First-principles data

Q: What does Boltzmann equation in r2SCAN+U give for Ni2BaRaO6 [P-6m2, No. 187] (temperature: 300)?
A: The κ_l,avg (300 K, phonon BTE, r2SCAN+U) is 15.40 W/(m·K) and the wave-like tunneling fraction of the lattice thermal conductivity at 300 K from the Boltzmann transport equation with r2SCAN+U is 2 %.